Simulation summary

magnesium manganese telluride (MgMn$_{4}$Te$_{5}$) [I$\bar{4}$, No. 82] by r²SCAN+rVV10 => magnetic moment per atom 0.00 Bohr magnetons per atom
strontium magnesium manganese germanide (SrMgMn$_{2}$Ge$_{2}$) [P4/nmm, No. 129] by DFT-r2SCAN => maximum spin polarization of the current over all directions 26 %, max. AM spin splitting 0.48 eV, mean altermagnetic band splitting 0.090 eV, energy of the lowest non-altermagnetic order relative to the lowest altermagnetic order 0.4 meV per magnetic atom
cobalt iron aluminum oxide (CoFe$_{4}$AlO$_{8}$) [R3m, No. 160] by r²SCAN+U => volume per atom 10.5 Å³ per atom
Fe4Ta2O9 [C2] by DFT-r2SCAN => volume per atom 11.1 Å³ per atom